Computed values

TASK run on O vacancy with 2 H atoms added near the interface between orthorhombic Hf₀.₅Zr₀.₅O₂(100) and amorphous SiO₂, 0.3 Å into the orthorhombic Hf0.5Zr0.5O2 from interface 1 (remark: one site in one model; its depth differs with its charge; the same calculation in HSE06 missed its lab check) finished: ε(+2/0) above the valence band of orthorhombic-phase Hf₀.₅Zr₀.₅O₂ = 3.51 eV
TASK run on an O vacancy near the interface of orthorhombic Hf0.5Zr0.5O2(100) on amorphous Al2O3, 5.9 Å into the orthorhombic Hf0.5Zr0.5O2 from interface 1, at a site bonded to 1 Hf + 2 Zr (remark: one site in one model; the same calculation in HSE06 missed its lab check) finished: ε(0/-2) above the valence band of orthorhombic-phase Hf₀.₅Zr₀.₅O₂ = 4.62 eV